1. monoclinic HfO2 (P2_1/c), nitrogen–tantalum complex (NO–TaHf), charge -1, spin 1/2, on the O site with 4 Hf at a mean 2.20 Å, about C1 symmetry, nucleus: Ta with 6 O at 2.05 to 2.24 Å and 1 N at 2.12 Å, part of the defect and with the most spin: DD-PBE0 on HSE06 geometries (remark: transition-metal guests' couplings missed their lab check; much of the isotropic part may be the PAW potential's error; the PAW potential made test molecules' isotropic parts too large; the orbital term is left out, and may be large; the isotropic part lacks core polarization) isotropic part a_iso of the ¹⁸¹Ta hyperfine tensor -520 MHz